Calculated properties

Sc4Pd2AuZn [R-3m, no. 166] by r²SCAN → width of hyperbolic range 0.00 eV, mean interband ε2 from 800 to 2500 nm 20
CaAu6Sb2 [C2/m, no. 12] by r²SCAN → width of hyperbolic range 0.00 eV, mean interband ε2 from 800 to 2500 nm 39
Y4Rh4Ga [C2/m, no. 12] by r²SCAN → width of hyperbolic range 0.00 eV, mean interband ε2 from 800 to 2500 nm 36
Sc3IrGa2 [P4/mmm, no. 123] by r²SCAN → width of hyperbolic range 0.00 eV, mean interband ε2 from 800 to 2500 nm 27
InSn2Bi [Pmmn] by r2SCAN+rVV10 → width of hyperbolic range 0.00 eV, mean interband ε2 from 800 to 2500 nm 67
YSc4Mg2 [Cmmm, no. 65] by r²SCAN → width of hyperbolic range 0.00 eV, mean interband ε2 from 800 to 2500 nm 41
Mg3Pd2Al9 [Immm, no. 71] by r²SCAN → width of hyperbolic range 0.00 eV, mean interband ε2 from 800 to 2500 nm 45
Y5AgSi2 [I4/mcm, no. 140] by r²SCAN → width of hyperbolic range 0.00 eV, mean interband ε2 from 800 to 2500 nm 37
Y5Ru4Ag [P4/mmm, no. 123] by r²SCAN → width of hyperbolic range 0.00 eV, mean interband ε2 from 800 to 2500 nm 27
LaSc2Pd3 [P4/mmm, no. 123] by r²SCAN → width of hyperbolic range 0.00 eV, mean interband ε2 from 800 to 2500 nm 28
Nd2Ni7P4 [Pmn21, no. 31] by r²SCAN → width of hyperbolic range 0.00 eV, mean interband ε2 from 800 to 2500 nm 36
YNi5Al7 [Imm2] by r²SCAN → width of hyperbolic range 0.00 eV, mean interband ε2 from 800 to 2500 nm 51
YNi2Al2 [I4/mmm] by r²SCAN → width of hyperbolic range 0.00 eV, mean interband ε2 from 800 to 2500 nm 27
La2Ga6Sn [P-3m1, no. 164] by r²SCAN → width of hyperbolic range 0.00 eV, mean interband ε2 from 800 to 2500 nm 57
La5MgGa4 [P4/mmm, no. 123] by r²SCAN → width of hyperbolic range 0.00 eV, mean interband ε2 from 800 to 2500 nm 45
Ni3P2 [C2/m, no. 12] by r²SCAN → width of hyperbolic range 0.00 eV, mean interband ε2 from 800 to 2500 nm 33
BaAlSn [P-6m2, no. 187] by r²SCAN → width of hyperbolic range 0.16 eV, mean interband ε2 from 800 to 2500 nm 8.5
SmTe3 [Cmcm] by r2SCAN+rVV10 → width of hyperbolic range 1.91 eV, mean interband ε2 from 800 to 2500 nm 17
Y8CSe3S3 [R-3m] by r²SCAN → width of hyperbolic range 0.00 eV, mean interband ε2 from 800 to 2500 nm 25
Ba2CuAsP [Pmmn, no. 59] by r2SCAN+rVV10 → width of hyperbolic range 0.39 eV, mean interband ε2 from 800 to 2500 nm 5.9
CaMg8Zn4 [I4/mmm, no. 139] by r²SCAN → width of hyperbolic range 0.00 eV, mean interband ε2 from 800 to 2500 nm 61
Y3PdCu2Al3 [P-62m, no. 189] by r²SCAN → width of hyperbolic range 0.00 eV, mean interband ε2 from 800 to 2500 nm 27
Ag2In [C2/c, no. 15] by r²SCAN → width of hyperbolic range 0.00 eV, mean interband ε2 from 800 to 2500 nm 31
Pt2Ge [P4/nmm, no. 129] by r²SCAN → width of hyperbolic range 0.00 eV, mean interband ε2 from 800 to 2500 nm 39
Ti4C2SbSe [P-6m2, no. 187] by r²SCAN → width of hyperbolic range 0.00 eV, mean interband ε2 from 800 to 2500 nm 35
Y2ScCu3Ga4 [P-4m2, no. 115] by r²SCAN → width of hyperbolic range 0.00 eV, mean interband ε2 from 800 to 2500 nm 36
Y2AuIn [Amm2, no. 38] by r²SCAN → width of hyperbolic range 0.26 eV, mean interband ε2 from 800 to 2500 nm 31
SrAuInGa2 [Imm2, no. 44] by r²SCAN → width of hyperbolic range 0.00 eV, mean interband ε2 from 800 to 2500 nm 23
La2Ag5Al5 [Pmmm, no. 47] by r²SCAN → width of hyperbolic range 0.00 eV, mean interband ε2 from 800 to 2500 nm 20
Ga3Al [Imm2, no. 44] by r²SCAN → width of hyperbolic range 0.00 eV, mean interband ε2 from 800 to 2500 nm 86
BiNbSe2 [R-3m, no. 166] by r²SCAN → width of hyperbolic range 0.00 eV, mean interband ε2 from 800 to 2500 nm 43
V4GeC2As [P-6m2, no. 187] by r²SCAN → width of hyperbolic range 0.00 eV, mean interband ε2 from 800 to 2500 nm 42